Calculated properties

pristine Ru(0001), surface Ru atom (bonded to 9 Ru, and to O of the adsorbate; level with the adsorbate-free surface's top heavy atom; one of 2 alike) beside intact adsorbed CF3COOH, adsorbate coverage of 0.99 per nm² by PBEsol ΔSCF on r²SCAN+rVV10 geometries (remark: its lab check passed, but had no case like this) => core-level Ru 3d5/2 binding energy (from the Fermi level, calibrated to one measured line) 279.83 eV, core-level Ru 3d5/2 binding-energy shift (relative to the substrate's own line) -0.16 eV